Calculated properties

Crystal  Space group  lab value  Theory  Result
simple cubic Ge  -  Ge (α, Fd-3m): density = 5.32 g/cm³  PBEsol  density 6.364 g/cm³; mean distance to the nearest neighbour 2.666 Å; lattice constant a 2.666 Å; mean distance from the Ge site to its 6 nearest neighbours 2.666 Å
ordered Fe3Sn0.5Si1.5Pb  #156  -  PBEsol  density 8.729 g/cm³; mean distance to the nearest neighbour 2.419 Å; lattice constant a 5.163 Å; lattice constant c 7.849 Å; mean distance from the Pb site to its 6 nearest neighbours 2.586 Å
zinc-blende GaAs  F-43m  density = 5.32 g/cm³ (zincblende, 300 K), a = 5.65 Å (unstrained)  PBEsol  density 5.289 g/cm³; mean distance to the nearest neighbour 2.452 Å; lattice constant a 5.663 Å; mean distance from the As site to its 4 nearest neighbours 2.452 Å
CaHfAu8Sb4  #12  -  PBE  density 12.29 g/cm³; mean distance to the nearest neighbour 2.789 Å; lattice constant a 14.71 Å; lattice constant b 5.401 Å; lattice constant c 7.800 Å; β of the conventional cell 95.52 °
ordered Zr0.5Hf0.5O2  #115  -  PBE  density 8.113 g/cm³; mean distance to the nearest neighbour 2.072 Å; lattice constant a 3.605 Å; lattice constant c 5.255 Å; mean distance from the Hf site to its 4 nearest neighbours 2.067 Å
ordered NiGe0.4Si0.6  #123  -  PBEsol  density 7.397 g/cm³; mean distance to the nearest neighbour 2.428 Å; lattice constant a 2.826 Å; lattice constant c 14.70 Å; mean distance from the Ni site to its first shell of neighbours 2.605 Å
Ti  Im-3m  density = 4.35 g/cm³ (β, high-temperature phase, first solid formed on freezing), a = 3.306 Å (β, X-ray diffraction)  PBE  density 4.621 g/cm³; mean distance to the nearest neighbour 2.817 Å; lattice constant a 3.252 Å; mean distance from the Ti site to its 8 nearest neighbours 2.817 Å
ordered CdS0.5Se0.5  #156  -  PBE  density 5.037 g/cm³; mean distance to the nearest neighbour 2.597 Å; lattice constant a 4.275 Å; lattice constant c 20.98 Å; mean distance from the Cd site to its 4 nearest neighbours 2.621 Å